Simulation summary

Formula	Space group	System	Functional	Remark	Result
monoclinic hafnium oxide	P2$_{1}$/c	$\mathrm{Mg_{Hf}}$-$\mathrm{H_{i}}$ complex, net spin 1 μB at charge -2 and 0 μB at charge -3, in a metastable form at charge -2	DD-r²SCAN	one charge is never the lowest (negative U); the pair isn't bound at some charges; one vibration describes it poorly; the host also self-traps holes; such values missed their lab check	luminescence band width at 0 K for capture of a hole by the defect with charge -3 0.50 eV
rutile tin dioxide	-	$\mathrm{C_{O}}$ defect, charge -1, C2v symmetry, local vibrational mode: the only one, mainly a stretch of Sn-C	RPBE at r²SCAN's lattice	its lab check passed, but had no case like this	vibrational frequency in the harmonic approximation 903 cm^-1
w-aluminum nitride	-	$\mathrm{Ga_{Al}}$-$\mathrm{N_{i}}$ complex, charge +1, spin 1, about Cs symmetry	HSE	such values missed their lab check; not corrected for spin contamination; values under 150 MHz may be the supercell's	spin-spin dipolar zero-field splitting parameter D 18750 MHz; magnitude of the zero-field splitting parameter E (spin-spin contribution only) 25 MHz
single In adatom at an A step (with a square microfacet) of Os(0001)	-	-	r²SCAN+rVV10	this method missed its lab check on metal adatoms	adsorption energy at the step foot, relative to the free atom (negative = bound) -4.617 eV
hydroxylated α-cristobalite SiO$_{2}$(101) (single silanols, 4.9 OH/nm²)	-	surface O atom (bonded to H and Si, and to Mg of the adsorbate; level with the adsorbate-free surface's top heavy atom; one of 2 alike) beside the adsorbed product of the step O-Mg(C5H5)* + O3 → O-Mg(C5H5O3)* (earlier: MgCp2 binds at O-H and loses Cp as CpH), coverage 0.61 per nm²	PBEsol ΔSCF on r²SCAN+rVV10 geometries	its lab check passed, but had no case like this; the product may have lower forms	O 1s BE (vs. E$_{vac}$ of the adsorbate-free surface, one-point calibration to experiment) 539.00 eV; O 1s binding energy shift relative to the substrate peak 1.06 eV
NbSi2	P6222	free-standing 1.2 nm thick (10-10) film, 17 atomic layers, both faces Si-terminated and cut 0.66 Å above the next Si layer	r²SCAN	not checked against measurements	energy per atom relative to the bulk crystal at 0 K (excess atoms referenced to diamond-structure Si) 0.301 eV/atom; nominal-area surface energy γ (0 K, excess atoms at the chemical potential of bulk Si in the diamond structure) 1.98 J m⁻²
amorphous In-Ga-Zn oxide (In:Ga:Zn = 2:3:1)	-	defect-free, quenched sample 7	r²SCAN ΔSCF	such values missed their lab check; a learned potential made the glass	shift in the average binding-energy separation (O 1s minus In 3d) with respect to crystalline In$_{2}$O$_{3}$ 0.10 eV; Δ[E$_{B}$(O 1s) − E$_{B}$(Ga 2p)] (mean binding energies, relative to crystalline β-Ga$_{2}$O$_{3}$) -0.28 eV; shift in the average binding-energy separation (O 1s minus Zn 2p) with respect to crystalline ZnO -0.28 eV
sphalerite zinc selenide	-	$\mathrm{Se_{Zn}}$ defect, net spin 0 μB at charge +2 and 1 μB at charge +1	HISS	this method missed its lab check	trap level E$_{t}$ − E$_{v}$ (+1/+2) 0.29 eV; trap depth E$_{c}$ − E$_{t}$ (+1/+2) 2.57 eV
theta-alumina	-	$\mathrm{V_{O}}$-$\mathrm{H_{i}}$ complex, charge +1, at a 3-fold site of O, Cs symmetry, local vibrational mode: the only one, mainly a stretch of Al-H	r²SCAN	the H fills the vacancy	mode kinetic energy fraction on the defect H 0.97
amorphous indium zinc oxide with an atomic In:Zn ratio of 1:2	-	Zn atom (neighbours O at 1.85, 1.87 and 2.02 Å; nearest metal Zn at 2.75 Å; 2.18 Å from the defect) at an O vacancy (charge +2; the missing O was bonded to 3 Zn; nearest metals Zn at 2.1 Å, Zn at 2.2 Å, Zn at 2.8 Å, Zn at 2.8 Å and Zn at 3.2 Å)	r²SCAN	such values missed their lab check; a learned potential made the glass; the sign means little, as η is near 1	C_Q(⁶⁷Zn) 43.7 MHz; quadrupole asymmetry parameter η 0.87
nickel impurity at the Σ5 (210)[001] symmetric tilt boundary in fcc aluminum	-	1.12 solute atoms per nm²	GGA-PBEsol	the same calculation in r2SCAN missed its lab check	segregation energy at the most stable site, relative to the most stable site in bulk Al (negative = bound) -1.00 eV
(V_O + H) near the interface of GaN(0001) with overlying Al$_{2}$O$_{3}$	-	1.1 Å into the amorphous Al2O3 from interface 2, the N face, (000-1), of GaN against Al2O3	HSE	one site in one model	integrated spin density in charge state -1 0.00 Bohr magnetons; shortest bond length of the H atom, to Al, charge state -1 1.610 Å; intrinsic atomic orbital (IAO) partial charge of H in charge state -1 -0.29 e
bare Ru(0001)	-	N atom (bonded to 2 C and Hf) of intact adsorbed Hf(NEt2)4, coverage 0.63 per nm²	r²SCAN ΔSCF on r²SCAN+rVV10 geometries	its lab check passed, but had no case like this; the hole is probably overscreened in this small cell; a charge-transfer final state, so the main line may lie higher	N 1s core-level binding energy (CLBE, Fermi-level reference, aligned to one measured peak) 397.80 eV
perovskite (SrTiO$_{3}$)_8 containing 1 Sr-site Bi and 1 Ti-site Sc	-	one quasi-random cell, stress-free, space group R3, pseudocubic axes a ≤ b ≤ c, single domain at 0 K and fixed strain	r²SCAN+rVV10 with PBEsol's Born charges and ε∞	this method missed its lab check; the cell is polar, so this may be a frozen ferroelectric's response; omits the quantum motion that keeps real SrTiO3 non-polar	secant permittivity along c between ±1 MV/cm 79.7; ΔP$_{c}$ at 1 MV/cm (E ∥ c, stiffer sense) 5.31 μC/cm²; stored energy density at 1 MV/cm along c (stiffer field polarity) 2.54 J/cm³; field-induced polarisation along c at 1 MV/cm, softer sense 8.63 μC/cm²; c-axis energy storage density (ESD) at 1 MV/cm for the softer polarity 4.89 J/cm³
copper (Cu)	Fm$\bar{3}$m	atomic iodine adsorbed on the (111) surface, unreconstructed, with the B step (close-packed, with a triangular microfacet), on the vicinal (332) surface with terraces 11.7 Å wide, one I per 7.6 Å of step, with I at the step, bonded to 2 Cu of the step's edge, 2 Cu of the terrace and 1 Cu of the step's foot	r²SCAN+rVV10 on rescaled PBEsol geometries	not checked against measurements	E − E(most stable terrace site) -0.04 eV
polar orthorhombic (Pca21) Hf0.5Zr0.5O2 with Ce on 12.5% of the cation sites	-	(111) film at -2% biaxial strain, one quasi-random Hf14Zr14Ce4O64 cell, uniform polarization reversal through the tetragonal structure	HSE06 on r²SCAN+rVV10 geometries	not checked against measurements	polarization switching barrier 33.9 meV per formula unit